Computed values

Within r2SCAN, a Ga atom (bonded to 5 O; 3.61 Å from the defect) at an O vacancy holding two H (charge 0; as two H on metals; the missing O was bonded to 3 Zn; nearest metals Zn at 1.6 Å, Zn at 2.1 Å, Zn at 2.3 Å, Zn at 3.1 Å and In at 3.7 Å) in non-crystalline InGaZnO$_4$ formed by cooling at 270 kelvin per picosecond (remark: such values missed their lab check; a learned potential made the glass) is found to have a NQCC C_Q for Ga-71 of 14.8 MHz and an EFG tensor asymmetry of 0.71.